DFT results

| crystal | space group | case | method | result |
|---|---|---|---|---|
| As1 Ba2 S6 Sb1 | Fm-3m, cubic | same cell size and shape as Ba<sub>2</sub>ScSbS<sub>6</sub> | PW91 | computed E<sub>g</sub> 0.00 eV |
| Cl4 Zr1 | P2/c, monoclinic | under an applied pressure of 6 GPa | HSE06@PBE | computed direct band gap 4.602 eV |